4H-SiC (P63mc), started as P63mc (form 2) by LDA → calculated lowest direct bandgap 3.315 eV [experimental value: SiC (3C, F-43m): smallest direct gap = 6.0 eV (298 K)]
WAg (Cmmm) by TPSS (remark: doubtful: it relaxed to a cell whose proportions differ from the given one's by over 8%) → electronic density of states near the Fermi level (within about 0.2 eV) 0.708 states/eV per atom, avg. Fermi velocity v_F 5.432 10⁵ m/s
VWS4 (P-6m2) by PBE+D3(BJ) → electronic density of states near the Fermi level (within about 0.2 eV) 0.312 states/eV per atom, spin polarisation near the Fermi level -36.18 %, maximum atom-resolved spin moment 0.678 μ_B
CsAu2Cl3 (Cmcm) by PET-MAD-S 1.6 (machine-learned potential) → formation energy per atom -0.87 eV/atom
GdPt3Ge (P4/nmm) by PBE+U → formation energy per atom -0.86 eV/atom
LiAg3Cl4 (P-43m), -1% biaxial strain in the (001) plane by CHGNet 0.3.0 (machine-learned potential) → energy difference ΔE with respect to the unstrained lattice -0.036 meV atom⁻¹, average in-plane normal stress (+ tensile, − compressive) 0.014 GPa
PbSi3C2Ge2 (P3m1) by GFN1-xTB (tight binding) → average volume per atom 17.0 Å^3/atom
zinc-blende SiGe (F-43m), +3.6% biaxial strain in the (110) plane by SCAN → energy difference ΔE with respect to the unstrained lattice 32.46 meV atom⁻¹, average in-plane normal stress (+ tensile, − compressive) 6.447 GPa
Ta3W5 (Pmmm) by MACE-MPA-0 (machine-learned potential) → average volume per atom 16.8 Å^3/atom
V3Pb (P63/mmc) by PBEsol (remark: without LO-TO splitting) → highest phonon wavenumber at q = 0 (without LO–TO splitting) 277 cm⁻¹
MoCoSi (F-43m) by revPBE → electronic density of states near the Fermi level (within about 0.2 eV) 1.232 states/eV per atom, avg. Fermi velocity v_F 1.908 10⁵ m/s, maximum atom-resolved spin moment 0.463 μ_B
CSi7 (P-4m2) by PBEsol → average volume per atom 17.4 Å^3/atom